DFT results

Within r2SCAN, orthorhombic MnFe$_{14}$Co in Cmmm is found to have an E$_{f}$ of 0.00 eV/atom.
tetragonal CaY$_{2}$In$_{9}$ in P4/mmm was studied in r2SCAN, where its E$_{f}$ equals -0.49 eV/atom.
TlPbYCl6 in P-31c was studied in r²SCAN+rVV10, where its E$_{f}$ equals -1.93 eV/atom.
hexagonal Cu$_{2}$Ge in P-62m was studied in r2SCAN, where its E$_{f}$ equals 0.12 eV/atom.
tetragonal ordered Ba$_{0.8}$Ca$_{0.2}$ZrO$_{3}$ in I-42m was studied in r2SCAN, where its E$_{f}$ equals -3.57 eV/atom.
monoclinic MgPd$_{8}$Cu$_{2}$ in C2/m was studied in r2SCAN, where its E$_{f}$ equals -0.21 eV/atom.
monoclinic Ba$_{2}$Sr$_{2}$Ag$_{3}$ in C2/m was studied in r2SCAN, where its E$_{f}$ equals -0.17 eV/atom.
Within r²SCAN+rVV10, monoclinic C$_{7}$H$_{17}$NaO$_{10}$ in P2$_{1}$ is found to have an E$_{f}$ of -0.80 eV/atom.
KAsBrF3 in P-1 was studied in r2SCAN, where its E$_{f}$ equals -2.21 eV/atom.
tetragonal RbKSrCl$_{4}$ in I4mm was studied in r²SCAN+rVV10, where its E$_{f}$ equals -2.46 eV/atom.
Y4Bi2PTe in P2/m was studied in r²SCAN+rVV10, where its E$_{f}$ equals -1.42 eV/atom.
Within r2SCAN, tetragonal SrPd$_{2}$InGa in P4/nmm is found to have an E$_{f}$ of -0.75 eV/atom.
Within r²SCAN+rVV10, La4Bi2PTe in P2/m is found to have an E$_{f}$ of -1.56 eV/atom.
Within r2SCAN, Zr2Fe2Si2C in C2/m is found to have an E$_{f}$ of -0.64 eV/atom.
Ag3NbBr2Cl6 in C2/m was studied in r²SCAN+rVV10, where its E$_{f}$ equals -1.02 eV/atom.
Zr6Ni16Ga7 in Fm-3m was studied in r2SCAN, where its E$_{f}$ equals -0.56 eV/atom.